Calculated properties

AlH3* dissociation to AlH2* + H* at the (0001) surface of ruthenium was studied in harmonic transition-state theory on RPBE//rev-vdW-DF2, where its log10 of the forward rate constant in s⁻¹ (200 °C) equals 13.0, its log10 of the forward rate constant in s⁻¹ (300 °C) equals 13.1, its log10 of the forward rate constant in s⁻¹ (400 °C) equals 13.1, its log10 of the backward rate constant in s⁻¹ (300 °C, per site at unit coverages) equals 12.8 and its log10 of the reaction probability per collision from the gas (300 °C) equals 0.0.

Within harmonic transition-state theory on optB88-vdW//rev-vdW-DF2, the reaction MoHOCl2* → MoOCl2* + H* on Mo(110) (remark: the same calculation in rev-vdW-DF2 missed its lab check on barriers; a pose with a barely broken bond is lower; only an estimate, as no saddle converged) is found to have a log10 of the forward rate constant in s⁻¹ (200 °C) of 12.6, a log10 of the forward rate constant in s⁻¹ (300 °C) of 12.8 and a log10 of the forward rate constant in s⁻¹ (400 °C) of 12.9.